Simulation summary

amorphous In-Ga oxide (In:Ga = 1:5), Ga atom (bonded to 5 O; 3.39 Å from the defect) at interstitial H (charge -1; as a hydroxyl; nearest metals Ga at 2.3 Å, Ga at 2.6 Å, In at 2.7 Å, Ga at 2.8 Å and Ga at 3.1 Å) by HSE06 on r2SCAN geometries (remark: such values missed their lab check; a learned potential made the glass; metals trap two of the electrons, and in HSE06 such forms are almost never as stable as charge +1) => C_Q(⁷¹Ga) 12.8 MHz
Ga2O3 in the amorphous phase, Ga atom (bonded to 4 O; 3.64 Å from the defect) at an O vacancy (charge 0; the missing O was bonded to 3 Ga; nearest metals Ga at 1.6 Å, Ga at 1.6 Å, Ga at 2.7 Å, Ga at 3.1 Å and Ga at 3.6 Å) by LAK on r2SCAN geometries (remark: such values missed their lab check; a learned potential made the glass) => C_Q(⁷¹Ga) 26.4 MHz
amorphous Ga-Zn-O with Ga:Zn = 2:1, Ga atom (bonded to 4 O; 3.34 Å from the defect) at an O vacancy with one H 2.6 Å away (charge -1; as H on metal; the missing O was bonded to 3 Ga; the metals nearest to the vacant site are Ga at 1.4 Å, Ga at 1.6 Å, Ga at 2.2 Å, Ga at 3.4 Å and Zn at 3.4 Å) by LAK on r2SCAN geometries (remark: such values missed their lab check; a learned potential made the glass; metals trap two of the electrons) => C_Q(⁷¹Ga) -24.0 MHz
amorphous In-Ga-O with In:Ga = 1:2, Ga atom (bonded to 4 O; 3.72 Å from the defect) at an O vacancy holding one H (charge -1; as H on metal; the missing O was bonded to 2 In and 2 Ga; nearest metals In at 1.8 Å, Ga at 2.0 Å, In at 2.1 Å, Ga at 2.5 Å and Ga at 3.7 Å) by HSE06 on r2SCAN geometries (remark: such values missed their lab check; a learned potential made the glass; metals trap two of the electrons, and in HSE06 such forms are almost never as stable as charge +1) => C_Q(⁷¹Ga) -17.6 MHz
amorphous Ga-Zn-O with Ga:Zn = 5:1, Ga atom (bonded to 4 O; 3.70 Å from the defect) at an O vacancy holding one H (charge -1; as H on metal; the missing O was bonded to 3 Ga; nearest metals Ga at 1.6 Å, Ga at 1.7 Å, Ga at 2.1 Å, Ga at 3.2 Å and Ga at 3.6 Å) by r2SCAN (remark: such values missed their lab check; a learned potential made the glass; metals trap two of the electrons) => C_Q(⁷¹Ga) -34.4 MHz, EFG tensor asymmetry 0.26
amorphous Ga-Zn-O with Ga:Zn = 1:1, Ga atom (bonded to 4 O; 3.78 Å from the defect) at interstitial H (charge -1; as a hydroxyl; nearest metals Zn at 2.4 Å, Ga at 2.4 Å, Zn at 2.4 Å, Zn at 2.6 Å and Ga at 3.2 Å) by r2SCAN (remark: such values missed their lab check; a learned potential made the glass; metals trap two of the electrons; includes a lasting rearrangement of the glass) => C_Q(⁷¹Ga) -13.9 MHz, EFG tensor asymmetry 0.34
amorphous In-Ga-Zn-O (In:Ga:Zn = 2:3:1), Ga atom (bonded to 4 O; 3.59 Å from the defect) at an O vacancy holding one H (charge -1; as H on metal; the missing O was bonded to 3 In and 1 Ga; nearest metals Ga at 2.0 Å, In at 2.3 Å, In at 2.3 Å, In at 2.4 Å and Ga at 2.8 Å) by r2SCAN (remark: such values missed their lab check; a learned potential made the glass; it may ionize in a larger cell; metals trap two of the electrons, and in HSE06 such forms are almost never as stable as charge +1; includes a lasting rearrangement of the glass) => C_Q(⁷¹Ga) -7.6 MHz, EFG tensor asymmetry 0.63